{"formula": "Sc₂Te₃ (scandium(III) telluride)", "sg": "#71", "case": "(010) surface plane, 17.3 Å film", "xc": "DFT (PBEsol)", "conduction band minimum below the vacuum level [eV]": 4.72}
{"formula": "La2S3", "sg": "C2/m", "case": "(010) surface, 6.3 Å film", "xc": "HISS", "conduction band minimum below the vacuum level [eV]": 2.21}
{"formula": "B₄PAsSb₂", "sg": "#160", "case": "(112̄0) surface plane, 7.0 Å film", "xc": "vdW-DF2", "conduction band minimum below the vacuum level [eV]": 4.83}
{"formula": "InGaSTe", "sg": "#160", "case": "free-standing 2D crystal, 2 layers", "xc": "HSE06+D3", "remark": "doubtful", "conduction band minimum below the vacuum level [eV]": 4.65}
{"formula": "InGaAl₃P₅", "sg": "#44", "case": "(100) surface plane, 7.8 Å film", "xc": "HSE06 hybrid DFT", "conduction band minimum below the vacuum level [eV]": 4.04}
{"formula": "YAgSSe", "sg": "#4", "case": "(001) surface plane, 13.0 Å film", "xc": "optPBE-vdW", "conduction band minimum below the vacuum level [eV]": 4.62}
{"formula": "YScO4", "sg": "Cm", "case": "(010) surface, 5.3 Å film", "xc": "HISS", "conduction band minimum below the vacuum level [eV]": 1.16}
{"formula": "InSbS", "sg": "#8", "case": "free-standing 2D crystal, 1 layer", "xc": "DFT-LDA", "remark": "doubtful", "conduction band minimum below the vacuum level [eV]": 5.42}
{"formula": "MgS2", "sg": "Pa-3", "case": "(001) surface, 9.1 Å film", "xc": "DFT (PBEsol)", "conduction band minimum below the vacuum level [eV]": 3.30}
{"formula": "LaPtI", "sg": "#164", "case": "free-standing 2D crystal, 2 layers", "xc": "r2SCAN+D3(BJ)", "conduction band minimum below the vacuum level [eV]": 3.96}
{"formula": "K₂PdS₂", "sg": "#55", "case": "(100) surface plane, 13.6 Å film", "xc": "r2SCAN meta-GGA", "conduction band minimum below the vacuum level [eV]": 3.13}
{"formula": "ZnMoF₆", "case": "free-standing 2D crystal", "xc": "HISS", "conduction band minimum below the vacuum level [eV]": 5.29}
{"formula": "MgSb2F8", "case": "sheet", "xc": "r2SCAN+D3(BJ)-ATM", "conduction band minimum below the vacuum level [eV]": 1.17}
{"formula": "AcCuTeO₆", "sg": "#149", "case": "(112̄0) surface plane, 10.4 Å film", "xc": "DFT (PBEsol)", "conduction band minimum below the vacuum level [eV]": 6.16}
{"formula": "CaZnSi", "sg": "#194", "case": "(112̄0) surface plane, 10.4 Å film", "xc": "optB86b-vdW", "conduction band minimum below the vacuum level [eV]": 3.87}
{"formula": "Na₂AgCl₃", "sg": "#139", "case": "(110) surface plane, 11.1 Å film", "xc": "r2SCAN meta-GGA", "conduction band minimum below the vacuum level [eV]": 2.62}
{"formula": "Al6P5Sb", "sg": "C2", "case": "(100) surface, 11.8 Å film", "xc": "PBEsol+D3(BJ)", "conduction band minimum below the vacuum level [eV]": 4.47}
{"formula": "Fr₄TlBr₅", "sg": "#79", "case": "(100) surface plane, 11.3 Å film", "xc": "MS0", "conduction band minimum below the vacuum level [eV]": 1.14}
{"formula": "TmVO4", "sg": "I41/amd", "case": "(100) surface, 3.5 Å film", "xc": "DFT (PBEsol)", "conduction band minimum below the vacuum level [eV]": 6.34}
{"formula": "FeIn₂S₄ (iron indium sulfide)", "sg": "#121", "case": "(101) surface plane, 14.8 Å film", "xc": "r2SCAN meta-GGA", "conduction band minimum below the vacuum level [eV]": 5.14}
{"formula": "BiRhBr₆", "case": "neutral Rh-site vacancy (VRh) in a sheet, 32-atom cell", "xc": "r2SCAN meta-GGA", "conduction band minimum below the vacuum level [eV]": 6.76}
{"formula": "GaTaO₄ (gallium tantalate)", "sg": "#60", "case": "(010) surface plane, 5.8 Å film", "xc": "HSE06 hybrid DFT", "conduction band minimum below the vacuum level [eV]": 3.16}
{"formula": "SnZnO₂", "sg": "#2", "case": "(001) surface plane, 22.2 Å film", "xc": "DFT-LDA", "conduction band minimum below the vacuum level [eV]": 4.06}
{"formula": "Ba3MoO6", "sg": "C2/m", "case": "(010) surface, 12.1 Å film", "xc": "r2SCAN+D3(BJ)", "remark": "doubtful: the cells may differ in a second way, such as a distortion that only some of them made, so their differences needn't come from the stated change", "conduction band minimum below the vacuum level [eV]": 2.01}